DFT results

r²SCAN gives a fluorine dopant on an oxygen site next to a silicon-site vacancy in alpha-quartz SiO2 (minimum-energy configuration at every charge state) (remark: not checked against measurements) a relaxation volume (charge state +1, electron reservoir at the VBM) of -5.8 Å^3, a relaxation volume in charge state +1 with the Fermi level at the conduction band minimum of 9.1 Å^3, a linear strain dependence of the formation energy under in-plane biaxial tension on (001), defect charge +1, Fermi level pinned at the valence band edge of 52 meV/%, a minimum ∂E_form/∂ε over orientations, uniaxial tension along [100] with lateral relaxation, charge state +1, Fermi level at E_v of -61 meV/% and a max ∂E_form/∂ε for [100] uniaxial stress, tension positive, maximum taken over orientations, charge state q = +1, ε_F = VBM of 110 meV/%. HSE06-D3//r2SCAN+rVV10 predicts that AlMe3 adsorbed on bare rutile TiO2(110) (not dissociated, surface concentration 0.87E14 cm-2) (remark: not checked against measurements; partly dissociated, with a bond stretched by over 18%; depends on the slab's thickness; counts from the monomer, though the vapour can be largely dimers; at best metastable, as a reacted form is lower in r2SCAN+rVV10) has an adsorption energy, negative when adsorption is favourable of -1.73 eV. RPBE ΔSCF on r2SCAN+rVV10 geometries predicts that a C atom (bonded to H, 2 C and Mo; one of 6 alike) of intact adsorbed Mo(C6H6)2 on bare Mo(110) slab (adsorbed at an areal density of 0.89/nm²) (remark: not checked against measurements; partly dissociated, with a bond stretched by over 18%; at best metastable, as a reacted form is lower) has a core-level C 1s binding-energy shift (relative to C bonded to H, 2 C and Mo in gaseous Mo(C6H6)2, after adding the adsorbate-free surface's work function) of -0.85 eV. harmonic transition-state theory on optB88-vdW//rev-vdW-DF2 predicts that the elementary step RuO(acac)* → RuO* + acac* over the Ru(10-11) slab (acac: acetylacetonate) (remark: the same calculation in rev-vdW-DF2 missed its lab check on barriers; DFT didn't follow the whole path) has a log10 k_fwd (s⁻¹) at 200 °C of 3.6, a log10 k_fwd (s⁻¹) at 300 °C of 5.5, a log10 k_fwd (s⁻¹) at 400 °C of 6.8 and a log10 of the site-normalized backward rate constant in s⁻¹ at unit coverages, 300 °C of 4.8. rev-vdW-DF2 predicts that the band of the bend of SiH bonded to three Si (8 modes per cell) at the reacting site before the step Si-H* + MoO2Cl2 → Si-MoO2Cl* + HCl on Si(111) with a full monolayer of H in on-top sites (supercell cross-section 1.2 nm²) (remark: not checked against measurements) has an IR band intensity per simulation cell (electric field along the surface normal) of 0.0 km/mol. CCSD(T)//PBE0-D3(BJ) gives the gas-phase reaction [HfF4]2 → 2 HfF4 (remark: not checked against measurements) a reaction enthalpy for dissociation at 298 K of 105.5 kJ mol⁻¹. r²SCAN gives an O atom (of a hydroxyl; neighbours In at 2.07 Å (which has 6 O), In at 2.21 Å (4 O), In at 2.54 Å (7 O); H at 0.973 Å; 0.97 Å from the defect) at interstitial H (charge -1; as a hydroxyl; nearest metals In at 2.4 Å, In at 2.5 Å, In at 2.8 Å, In at 2.9 Å and In at 2.9 Å) in a-InGaZnO (In:Ga:Zn = 4:1:1) (remark: such values missed their lab check; a learned potential made the glass; it may ionize in a larger cell; metals trap two of the electrons, and in HSE06 such forms are almost never as stable as charge +1; includes a lasting rearrangement of the glass; the sign means little, as η is near 1) a ¹⁷O quadrupolar coupling constant C_Q of -6.05 MHz and an electric-field-gradient (EFG) asymmetry η of 0.91. HSE06 on r2SCAN+rVV10 geometries predicts that the 5-cation-layer unsupported (010) slab of polar Pmn2_1 HfO2 (pristine surface, indexed using lattice parameters 3.4, 5.1 and 3.8 Å) (remark: this method missed its lab check; the k-mesh can miss a band edge) has an ionization energy from the bulk VBM at the surface with the higher vacuum level of 9.21 eV and a bulk-referenced ionization potential on the side with the lower vacuum level of 8.50 eV. rev-vdW-DF2 gives CH3CH2CH2* → CH3CH2CH* + H* on Ni/Si-terminated NiSi(111) (remark: this method missed its lab check; the barrier may be too low, as DFT didn't follow the whole path) an E_a from the adsorbed reactant of 1.33 eV. harmonic transition-state theory on optB88-vdW//rev-vdW-DF2 gives the reaction SiH2Br* → SiH2* + Br* on Si-terminated tetragonal WSi2(112) (remark: the same calculation in rev-vdW-DF2 missed its lab check on barriers) a log10 k_fwd (s⁻¹) at 200 °C of 7.5, a log10 k_fwd (s⁻¹) at 300 °C of 8.4, a log10 k_fwd (s⁻¹) at 400 °C of 8.9 and a log10 of the site-normalized backward rate constant in s⁻¹ at unit coverages, 300 °C of 4.3. r2SCAN+rVV10 predicts that an unsupported 8-cation-layer Hf0.5Zr0.5O2 (112) slab cleaved from the tetragonal P42/nmc phase (indexed using lattice parameters 3.6, 3.6 and 5.2 Å, Hf planes alternating with Zr planes, 3 exchange(s) of type O → 2 F per 37 Å² on each of the two surfaces) (remark: not checked against measurements; the film left that phase as it relaxed, and what it became depends on the search) has an average surface M–O_3c bond length of 2.05 Å and an average Bader charge of 3-fold coordinated surface O of -1.30 e. HSE gives a carbon dopant on a nitrogen site in α-Si3N4 (substitutional site 2a, coordination number 3 with Si ligands, mean bond length at the site 1.73 Å) (remark: not checked against measurements) an emission FWHM at 300 K for electron capture in charge state 0 of 0.72 eV.